First-principles data

Q: What does HSE06 at r2SCAN's lattice give for the As_N-Hᵢ associate in GaN (charge +1, Cs symmetry, local vibrational mode: the 3rd highest of 4, a bend or wag of H across its bond to N)?
A: The harmonic wavenumber (72-site cell, one k-point) is 807 cm-1.

Q: What does GGA-PBEsol give for the band of the antisymmetric Al-N stretch of NH bonded to three Al (mixed with the skeletal bend at NH bonded to three Al; skeletal bend at Al bonded to three N and O; 9 modes per cell) on AlN(10-10), with one OH on each top Al and one H on each top N (0.9 nm² cell)?
A: The harmonic wavenumber (intensity-weighted mean) is 637 cm-1.

Task: estimate the r²SCAN result for the V_Se-Hᵢ associate in ZnSe (charge +1, C2v symmetry, local vibrational mode: the 2nd highest of 3, a bend or wag of H across its bonds to Zn and Zn).
Answer: harmonic wavenumber 771 cm-1, harmonic wavenumber (64-site cell, one k-point) 782 cm-1 and harmonic wavenumber (D in place of the defect's H) 549 cm-1

Q: What does rev-vdW-DF2 give for the band of the bend of OH bonded to Hf (one mode per cell) at the reacting site before the step O-H* + SiMe3Cl → O-SiMe3* + HCl on hydroxylated monoclinic HfO₂(1̄11) with terminal and bridging OH densities of 2.3 and 2.3 nm⁻² respectively (1.3 nm² surface cell) (remark: such values missed their lab check in r2SCAN+rVV10)?
A: The harmonic wavenumber is 679 cm-1.

Task: estimate the HSE06 at r2SCAN's lattice result for the C_Si-Pt_Si associate in Si (charge -1, Cs but nearly C3v symmetry, local vibrational mode: the highest of 2).
Answer: harmonic wavenumber (64-site cell, one k-point) 688 cm-1

Q: What does ωB97X-D3(BJ) give for gaseous ZnBr2 (name: zinc dibromide)?
A: The harmonic wavenumber (mode 1 of 4 in ascending order) is 81 cm-1, the harmonic wavenumber (mode 2 of 4 in ascending order) is 82 cm-1, the harmonic wavenumber (mode 3 of 4 in ascending order) is 225 cm-1 and the harmonic wavenumber (mode 4 of 4 in ascending order) is 413 cm-1.

Task: estimate the r2SCAN+rVV10 result for the band of the Si-N stretch of NH bonded to Hf and Si (mixed with the motion of the slab's own bonds; one mode per cell) at the reacting site after the step N-H* + HfCp(NMe2)3 → N-Hf(C5H5)(NMe2)2* + HNMe2 on β-Si₃N₄(0001) functionalized with NH₂ at 6.0/nm² and NH at 6.0/nm² (1.5 nm² surface cell) (remark: such values missed their lab check in r2SCAN+rVV10; the product may have lower forms).
Answer: harmonic wavenumber 887 cm-1

Q: What does rev-vdW-DF2 give for the band of the scissor of NH2 bonded to Si (3 modes per cell) at the reacting site before the step N-H* + Hf(NEtMe)4 → N-Hf(NEtMe)3* + HNEtMe on low-cristobalite SiO₂(101) (NH₂ coverage: 4.9 nm⁻²) (1.6 nm² surface cell) (remark: such values missed their lab check in r2SCAN+rVV10; one of several forms of this termination)?
A: The harmonic wavenumber (intensity-weighted mean) is 1529 cm-1.

Q: What does rev-vdW-DF2 give for the band of the Si-Ge stretch of GeH3 bonded to Si (mixed with the motion of the slab's own bonds; one mode per cell) at the reacting site after the step GeH4(g) → GeH3* + H* (at the two atoms of one dimer (bare Si and bare Si)) on clean Si0.75Ge0.25(001)-2×1 (2.4 nm² surface cell) (remark: the product may have lower forms)?
A: The harmonic wavenumber is 404 cm-1.

Task: estimate the r²SCAN result for Ga on Hf's site next to interstitial H in HfZrO4 (Pc) (polar orthorhombic phase, Hf and Zr in alternate (001) planes, charge 0, C1 symmetry, local vibrational mode: the highest of 2, mainly a stretch of O-H).
Answer: harmonic wavenumber 3462 cm-1, harmonic wavenumber (D in place of the defect's H) 2518 cm-1 and harmonic wavenumber (¹⁸O in place of ¹⁶O at an O 0.98 Å from the defect's H) 3452 cm-1

Task: estimate the GGA-PBEsol result for the band of the bend of OH bonded to two Al (3 modes per cell) at the reacting site after the step O-H* + SiCl4 → O-SiCl3* + HCl on hydroxylated (0001) surface of α-Al₂O₃ at a bridging OH coverage of 15.3 nm⁻² (1.4 nm² surface cell) (remark: such values missed their lab check in r2SCAN+rVV10; the product may have lower forms; less sure, as it couples to atoms that were held).
Answer: harmonic wavenumber (intensity-weighted mean) 837 cm-1

Q: What does GGA-PBEsol give for the band of the torsion of CH3 bonded to three Ru (one mode per cell) at the reacting site before the step Me* + H* → CH4 (earlier: CH4 dissociates at a bond to H) on bare Ru(0001) surface (1.0 nm² surface cell) (remark: such values missed their lab check in r2SCAN+rVV10)?
A: The harmonic wavenumber is 495 cm-1.

Q: What does r2SCAN+rVV10 give for the band of the S-H stretch of SH bonded to Zn (the lower in wavenumber of 2 such; one mode per cell) on one-third dissociated H₂S monolayer on zinc-blende ZnS(110) (one molecule per surface Zn, fragments SH and H) (1.2 nm² surface cell)?
A: The harmonic wavenumber is 2567 cm-1, the anharmonic wavenumber (Morse estimate) is 2441 cm-1 and the harmonic wavenumber with D in place of H is 1843 cm-1.

Q: What does ωB97X-D3(BJ) give for gaseous HSO2⁺ (singlet, rearranged, cation of: hydridodioxosulfur)?
A: The harmonic wavenumber (mode 1 of 6 in ascending order) is 487 cm-1, the harmonic wavenumber (mode 2 of 6 in ascending order) is 547 cm-1, the harmonic wavenumber (mode 3 of 6 in ascending order) is 969 cm-1, the harmonic wavenumber (mode 4 of 6 in ascending order) is 1026 cm-1, the harmonic wavenumber (mode 5 of 6 in ascending order) is 1460 cm-1 and the harmonic wavenumber (mode 6 of 6 in ascending order) is 3620 cm-1.

Q: What does r²SCAN give for the As_Si-Hᵢ associate in 4H-SiC (4H polytype, charge 0, Cs symmetry, local vibrational mode: the highest of 3)?
A: The harmonic wavenumber is 1495 cm-1 and the harmonic wavenumber (D in place of the defect's H) is 1094 cm-1.

Q: What does r2SCAN+rVV10 give for the band of the bend of OH bonded to Ga and In (the 3rd highest in wavenumber of 3 such; 2 modes per cell) on OH-terminated amorphous InGaZnO₄ (6.9 OH nm⁻²) (1.2 nm² surface cell) (remark: such values missed their lab check in r2SCAN+rVV10; one small patch, and a learned potential made the glass)?
A: The harmonic wavenumber (intensity-weighted mean) is 811 cm-1 and the harmonic wavenumber with D in place of H is 618 cm-1.